Simulation summary

Crystal, Symmetry, System, Method, Remark, Result
intermetallic MnFe3Co2Ni4, Pmm2, -, PBEsol, doubtful, net moment 1.03 μB/atom
chromium rhodium selenide (CrRh2Se4), C2/m, parallel spins, LDA, -, net moment 0.34 μB/atom
CdIn4Sb4Se, R3m, -, r²SCAN, -, energy of formation -0.33 eV/atom
Sr9Te2SeC9, P-62m, -, SevenNet-l3i5 (machine-learned potential), -, energy of formation -0.59 eV/atom